Calculated properties

formula & case & functional & remark & per-atom dissociation energy of the supported cluster into isolated adatoms [eV] & energy cost of splitting off one atom as an isolated adatom [eV] & energy released per atom on forming the adsorbed cluster from free gas-phase atoms (positive if exothermic) [eV] \\
\hline
Sb_2 supported on β-Si$_3$N$_4$ (10-10) with 4.5 NH$_2$ per nm² and 4.5 NH per nm² & putative global minimum, unreacted with the surface & rev-vdW-DF2 & the same calculation in r2SCAN+rVV10 missed its lab check; may include a change of the surface itself & 1.45 & 2.90 & 2.02 \\